DFT-r2SCAN run on Mg4AuIn (Pmmm) finished: theoretical band gap = 0.00 eV
r²SCAN+rVV10 run on TaSiSe (P4/nmm) finished: theoretical band gap = 0.00 eV
DFT-HSE06 run on Tl2NiCl3F (Immm, No. 71) finished: theoretical band gap = 3.39 eV
r²SCAN+rVV10 run on Cs2AgBaCl5 (Cmc2_1, No. 36) finished: theoretical band gap = 3.48 eV